Pca2₁ Hf0.5Zr0.5O2 with 6.25% Y on cation sites, compensated by vacancies on 1.56% of O sites, (111) film at 0% biaxial strain, one quasi-random Hf15Zr15Y2O63 cell, uniform polarization reversal through the tetragonal structure by DFT-LDA (remark: not checked against measurements) → polarisation switching barrier 42.4 meV per formula unit, relative energy of the reversed state (initial state = 0, dopants not redistributed) 14.9 meV per formula unit, Psp (half the switching charge along c) 51.3 μC/cm²
wurtzite Al0.67Sc0.33N with Be on 12.5% of the cation sites and compensating vacancies on 4.17% of the N sites, stress-free, one quasi-random Al26Sc16Be6N46 cell, lowest unconstrained path found for polarization reversal in 48 formula units by r2SCAN meta-GGA (remark: not checked against measurements) → polarisation switching barrier 43.0 meV per formula unit
cation–anion codoped Pca2₁ ZrO2 (Al on 12.5% of cation sites, F on 6.25% of anion sites), stress-free, one quasi-random Zr28Al4O60F4 cell, uniform polarization reversal through the tetragonal structure by HSE06 on r2SCAN+rVV10 geometries (remark: not checked against measurements; the polar phase is strongly distorted; a more distorted form of the stress-free polar phase is lower) → polarisation switching barrier 33.9 meV per formula unit
wurtzite AlN containing 16.7 at.% lanthanum relative to total cations, (0001) film at +3% biaxial strain, one quasi-random Al40La8N48 cell, uniform polarization reversal through the layered hexagonal structure by HSE06 on r2SCAN+rVV10 geometries (remark: not checked against measurements) → polarisation switching barrier 294.8 meV per formula unit
wurtzite GaN containing 4.17 at.% neodymium relative to total cations, stress-free, one quasi-random Ga46Nd2N48 cell, lowest unconstrained path found for polarization reversal in 48 formula units by HSE06 on r2SCAN+rVV10 geometries (remark: not checked against measurements) → polarisation switching barrier 100.0 meV per formula unit
wurtzite AlN containing 33.3 at.% lutetium relative to total cations, (0001) film at -2% biaxial strain, one quasi-random Al32Lu16N48 cell, uniform polarization reversal through the layered hexagonal structure by DFT (PBEsol) (remark: not checked against measurements) → polarisation switching barrier 420.7 meV per formula unit, relative energy of the reversed state (initial state = 0, dopants not redistributed) 2.4 meV per formula unit, Psp (half the switching charge along c) 120.0 μC/cm²
polar orthorhombic (Pca21) ZrO2 with Ce on 18.8% of the cation sites, stress-free, one quasi-random Zr26Ce6O64 cell, lowest unconstrained path found for polarization reversal in 32 formula units by DFT-LDA (remark: not checked against measurements) → polarisation switching barrier 1.6 meV per formula unit
polar orthorhombic (Pca21) HfO2 with Ce on 3.12% of the cation sites, stress-free, one quasi-random Hf31CeO64 cell, uniform polarization reversal with the polar and spacer layers swapping roles by r2SCAN+rVV10 (remark: not checked against measurements; another path to the same state is lower) → polarisation switching barrier 88.3 meV per formula unit
V-doped polar orthorhombic (Pca2_1) Hf0.5Zr0.5O2 with V on 12.5% of the cation sites and compensating vacancies on 3.12% of the cation sites, stress-free, one quasi-random Zr14Hf13V4O64 cell, uniform polarization reversal with oxygen crossing the cation planes, through Pbcm by DFT-LDA (remark: not checked against measurements) → polarisation switching barrier 115.8 meV per formula unit, relative energy of the reversed state (initial state = 0, dopants not redistributed) 0.7 meV per formula unit, Psp (half the switching charge along c) 80.4 μC/cm²
wurtzite AlN co-doped with Zn (16.7% of cation sites) and Zr (16.7% of cation sites), stress-free, one quasi-random Al32Zn8Zr8N48 cell, uniform polarization reversal through the layered hexagonal structure by DFT (PBEsol) (remark: not checked against measurements) → polarisation switching barrier 134.8 meV per formula unit, relative energy of the reversed state (initial state = 0, dopants not redistributed) -7.9 meV per formula unit, Psp (half the switching charge along c) 117.9 μC/cm²
polar orthorhombic (Pca21) Hf0.5Zr0.5O2 with Ge on 6.25% of the cation sites, (001) film at -1% biaxial strain, one quasi-random Hf15Zr15Ge2O64 cell, uniform polarization reversal with oxygen crossing the cation planes, through Pbcm by r2SCAN meta-GGA (remark: not checked against measurements) → polarisation switching barrier 168.5 meV per formula unit, relative energy of the reversed state (initial state = 0, dopants not redistributed) 1.1 meV per formula unit, Psp (half the switching charge along c) 77.2 μC/cm²
wurtzite AlN co-doped with Ca (4.17% of cation sites) and Ta (2.08% of cation sites), stress-free, one quasi-random Al45Ca2TaN48 cell, uniform polarization reversal through the layered hexagonal structure by DFT-LDA (remark: not checked against measurements) → polarisation switching barrier 168.5 meV per formula unit, relative energy of the reversed state (initial state = 0, dopants not redistributed) 1.9 meV per formula unit, Psp (half the switching charge along c) 131.8 μC/cm²